r2SCAN+rVV10//rev-vdW-DF2 predicts that the reaction HI* → H* + I* on Si-terminated TaSi2(10-12) precovered with 6.5 I per nm² (1.53 nm² cell) (remark: the same calculation in rev-vdW-DF2 missed its lab check on clean surfaces' barriers; the surface itself rearranges; an adsorbed state may be short-lived; the barrier may be too high, as the path starts above the reactants' lowest state; the layer rearranges into a higher form than its reference, and a lower one may exist; the search may have missed a lower arrangement of the layer) has an Ea from the adsorbed reactant of 1.29 eV.

LAK on r2SCAN geometries predicts that AlN (P63mc) with Se on 6.25% of the N sites (3.0×10²¹ cm⁻³) (periodic array of neutral dopants, at the undoped r2SCAN lattice, no spin-orbit coupling) (remark: not checked against measurements; the structure may be peculiar to so small a cell; the conduction band edge is ill-defined) has a ΔE on doping of the lowest split CBM level (minority spin) of -0.672 eV, a minority-spin spectral weight of the lowest CBM sublevel of 43 %, a change in energy with doping of the next-to-lowest level split from the bottom of the conduction band, for minority spin of 0.569 eV and a spectral weight of the second-lowest CBM-derived level (minority spin) of 42 %.

r2SCAN + defect scattering theory predicts that a carbon–vacancy defect pair (C_i–V_Si) in NbSi2 [P6_222] (remark: not checked against measurements) has a Δρ0,avg/c in the dilute limit of 44.4 μΩ cm per at.%, a residual resistivity increase per at.% of defects along [100], dilute limit of 50.5 μΩ cm per at.% and a specific residual resistivity along the c axis (dilute limit) of 32.3 μΩ cm per at.%.

PBEsol gives HfO2 [Pca21] (polar orthorhombic structure, axes b < c < a, in shear on (001) along [100], other stresses relaxed) a τ_true(γ = 1.4%) of 1.34 GPa, a τ_true(γ = 3.5%) of 3.27 GPa, a τ_true(γ = 5.2%) of 4.75 GPa, a τ_true(γ = 6.1%) of 5.38 GPa, a τ_true(γ = 7%) of 5.92 GPa and a τ_true(γ = 7.9%) of 6.22 GPa.

DD-PBE0 on HSE06 geometries gives a gallium–zirconium defect pair (GaAl–ZrAl) in AlN (charge 0, spin 1/2, about Cs symmetry, nucleus: Zr with 5 N at 2.06 to 2.72 Å, part of the defect and with the most spin) (remark: hardly checked against measurements for such a metal; the orbital term is left out, and may be large; the isotropic part lacks core polarization) an anisotropic component (A∥ − A_iso)/2 of the ⁹¹Zr hyperfine tensor of 18.1 MHz.

RPBE//r2SCAN+rVV10 predicts that the reaction CuCl(NH3)* + H* (on O) → Cu vacancy holding 1 H + CuCl(NH3)(g) at a top Cu atom (originally bonded to 1 O) on clean Cu2O(111) (1.24 nm² cell) (remark: not checked against measurements; a state may be metastable; its electronic state is in doubt) has an energy required for desorption of the etch product of 1.31 eV.

LC-ωPBE-D3(BJ)/SMD//B3LYP-D4 gives the aqueous cleavage of the P-O bond of PO(OH)2-OSi(OH)3 (a cluster model of phosphosilicate glass) by HF (3 further explicit waters, etchant at 1 mol/L, associative path) (remark: this method missed its lab check) a Gibbs free energy of the reactant complex relative to the separated reactants at 25 °C of -15.4 kJ mol⁻¹.

r2SCAN ΔSCF on HSE06 geometries predicts that an added Cl atom (bonded to 3 Al at 2.26 to 2.44 Å; 5.2 Å into the amorphous Al2O3 from the interface) at an O vacancy with added Cl (charge +1; 5.2 Å into the amorphous Al2O3 from the interface) in a stack of a-Al2O3 on a-InGaZnO4 (remark: atoms' shifts narrowly missed their lab check; one small model of the interface) has a core-level Cl 2p3/2 binding energy (on a scale that puts the mean O 1s line of the amorphous Al2O3 at 531 eV, calibrated to one measured line of each element) of 200.45 eV.

r²SCAN predicts that a manganese-on-aluminum substitution (MnAl) in IrAl [Pm-3m] (remark: not checked against measurements; the ideal crystal is unstable in this method) has a dissolution energy of Mn with elemental bulk Mn and Al as reference states of 0.68 eV.

ωB97M-V//ωB97X-D3(BJ) predicts that the gas-phase ligand exchange TaH3Cp2 + Al(CH3)3 → TaH3(CH3)Cp + Al(CH3)2Cp (remark: not checked against measurements; the saddle lies below the separated products) has an enthalpy of activation at 298 K (singlet pathway, from separated reactants) of 154.6 kJ mol⁻¹.

r²SCAN gives cleavage on the (010) plane of Ga2O3 [C2/m] (β-gallia-type structure, axes b < c < a, β = 104°) (remark: this method missed its lab check; a lower structure may be missing; may depend on the slab's thickness; the clean faces are a reconstruction, which may need heat to form; leaves out plastic flow and lattice trapping) a Griffith K_Ic for the least tough crack-front direction of 0.85 MPa m^0.5 and a Griffith fracture toughness K_Ic (max. over crack front orientations) of 0.94 MPa m^0.5.

PBEsol on r2SCAN geometries gives dissolved Os in TaC [Fm-3m] (rich limits set by the pure elements or spontaneous vacancies, ignoring other compounds) (remark: not checked against measurements) an activation energy for interstitial diffusion at equilibrium under Ta-rich conditions, referenced to the most stable site of 8.59 eV and an activation energy for interstitial diffusion at equilibrium under C-rich conditions, referenced to the most stable site of 9.02 eV.

rev-vdW-DF2 predicts that the band of the antisymmetric N-C stretch of CH3 bonded to N (3 modes per cell) at the reacting site after the step O-H* + Hf(NMe2)4 → O-Hf(NMe2)3* + HNMe2 on (2×1)-reconstructed Ge(100) surface with each dimer capped by one OH and one H and all OH on the same side of the row (1.3 nm² cell) (remark: not checked against measurements; the product may have lower forms) has an integrated IR absorption intensity per cell, polarised along the surface normal of 53 km/mol.

DD-PBE0 on HSE06 geometries gives a fluorine–nitrogen defect pair (FO–NO) in rutile GeO2 (charge +1, spin 1/2, about C2v symmetry, nucleus: Ge with 5 O at 1.86 to 1.88 Å and 1 N at 1.97 Å, 1.97 Å from the atom with the most spin) (remark: the isotropic part lacks core polarization) an isotropic ⁷³Ge hyperfine constant of 12.4 MHz and a ⁷³Ge axial hyperfine parameter b (defined by A∥ = a + 2b) of 0.41 MHz.

r2SCAN+rVV10//rev-vdW-DF2 gives the reaction Ir(C2H4)(Cp)* → Ir(Cp)* + C2H4* on Ir(100) (remark: this method puts whole depositions too far uphill; an adsorbate's ring lies on the surface, and has nearly left its metal) a reaction energy relative to isolated adsorbed species, without coadsorbate interactions of -0.32 eV.

RPBE on r2SCAN geometries predicts that Mo on Si's site in Ti3SiC2 [P63/mmc] (remark: not checked against measurements) has a dissolution energy of Mo with elemental bulk Mo and Si as reference states of 1.68 eV.

r²SCAN predicts that Bi at the coincidence interface of Mo(110) with N-terminated TiN(111) (substituting on the most compressed Mo site, one solute atom per 0.98 nm², matched at 14:13 surface cells, rotated by 0.8°, TiN strained by 0.2% and -2.7%) (remark: not checked against measurements; an idealized interface, with no sites tried inside the TiN) has a segregation energy ΔE_seg from a bulk Mo substitutional site (negative if bound) of 1.87 eV.

PBEsol predicts that the band of the O-H stretch of hydrogen-bonded OH bonded to two Zn (one mode per cell) at the reacting site after the step O-SiH2(NEt2)* + H2O → O-SiH2(OH)* + HNEt2 (earlier: SiH2(NEt2)2 binds at O-H and loses NEt2 as HNEt2) on amorphous InGaZnO4 with 6.9 OH/nm² (1.2 nm² cell) (remark: not checked against measurements; one small patch, and a learned potential made the glass; the product may have lower forms) has an integrated IR absorption intensity per cell, polarised along the surface normal of 58 km/mol.

r²SCAN gives an iridium-on-aluminum substitution (IrAl) in ordered Ga0.875Al0.125As [F-43m] (an ordered alloy) (remark: the spin is unsure; a lower state may be missing) a no. of unpaired e⁻ (charge +1) of 1, a no. of unpaired e⁻ (charge 0) of 0.0 and an Ir local moment for q = +1 (PAW sphere) of 0.41 μ_B.

optB86b-vdW on r2SCAN geometries gives dissolved Ir in W2C [P-31m] (rich limits set by the pure elements or spontaneous vacancies, ignoring other compounds) (remark: not checked against measurements) an activation energy for interstitial diffusion at equilibrium under W-rich conditions, referenced to the most stable site of 4.78 eV and an activation energy for interstitial diffusion at equilibrium under C-rich conditions, referenced to the most stable site of 4.85 eV.

r2SCAN+rVV10 on rescaled rev-vdW-DF2 geometries predicts that the TiN(100) surface with one top-plane N atom replaced by Si (Si relaxes off the site) (remark: the same calculation in rev-vdW-DF2 missed its lab check on pure metals) has a substitutional formation energy of Si on the N site relative to bulk Si and NH3(g) − 3/2 H2 of 1.78 eV.

r2SCAN+rVV10 predicts that the reaction Ru(dmbd)(CO)3 → Ru(dmbd)(CO)2* + CO* (dissociative adsorption; dmbd = 2,3-dimethylbutadiene) on bare Pt(111) (1.07 nm² cell) (remark: a bond of the adsorbed molecule has already changed; its electronic state is in doubt) has a ΔE_ZPE of adsorption, prior to reaction of -0.02 eV.

r²SCAN gives an O atom (bonded to 3 Ga; 2.72 Å from the defect) at interstitial H (charge -1; as H on metal; nearest metals Ga at 1.6 Å, Zn at 1.8 Å, Zn at 3.0 Å, Ga at 3.4 Å and Ga at 3.4 Å) in a-GaZnO (Ga:Zn = 2:1) (remark: such values missed their lab check; a learned potential made the glass; usually not the lowest form at this charge) a ¹⁷O QCC (C_Q) of 5.78 MHz and a η (EFG) of 0.44.

rev-vdW-DF2 predicts that Cu(dmap)2* → Cu(CH3N(CH3)CH2C(CH3)O)(dmap)* + H*, θ-CuAl2(001) (Al-terminated), 5.5 C2H5 nm⁻² precoverage (1.83 nm² cell, dmap: 1-dimethylamino-2-propoxide) (remark: this method missed its lab check on clean surfaces' barriers; the surface itself rearranges; the layer rearranges into a higher form than its reference, and a lower one may exist) has an apparent activation energy relative to the gas-phase reactant of 1.17 eV.